Calculated properties

* AgIn (P4/mmm): DFT-PBE average DOS within approximately ±0.2 eV of the Fermi level 0.344 states/eV per atom, average band velocity magnitude at E<sub>F</sub> 11.93 10⁵ m/s
* CsAu (Pm-3m), -2.25% [111] uniaxial strain: DFT-r2SCAN conduction-band effective mass 0.21 m_0
* Gd3Pd4As4 (Pmmm): PBE+U cell length a 4.040 angstrom, lattice parameter b 4.279 angstrom, lattice constant c 12.81 angstrom
* Mn<sub>2</sub>Co<sub>2</sub>SiGe (Pmc2<sub>1</sub>): DFT-PBE maximum spin magnetic moment on a single atom 3.090 μB
* NbWAl10 (R-3), +2% uniaxial strain along [0001], other dimensions held: DFT-r2SCAN average DOS within approximately ±0.4 eV of the Fermi level 0.214 states/eV per atom, ΔE vs. the undeformed cell 5.523 meV atom⁻¹, uniaxial stress σ (positive in tension) 5.545 GPa
* Cs<sub>2</sub>Co<sub>3</sub>SnF<sub>12</sub> (R-3m): DFT-r2SCAN magnetization M 0.17 μ_B/atom
* wurtzite LiF: CHGNet 0.3.0 (machine-learned potential) lowest zone-center optical phonon frequency (negative if imaginary) 117.6 cm⁻¹
* HfZrV2S8 (P2/m), +2.25% shear strain between [010] and [100]: PBE+D3(BJ) magnetization M 0.17 μ_B/atom